Calculations on rock-salt InN (Fm-3m) with MS2 yield a bulk modulus B_0 of 167 GPa. Experimentally, it has a bulk modulus of 163 GPa (rock-salt, high-pressure phase, zero-pressure value, energy-dispersive XRD).
With MACE-MPA-0 (machine-learned potential), we obtain for ordered Mg0.5Cd0.5ZnSiO4 (#12) a bulk modulus B_0 of 165 GPa.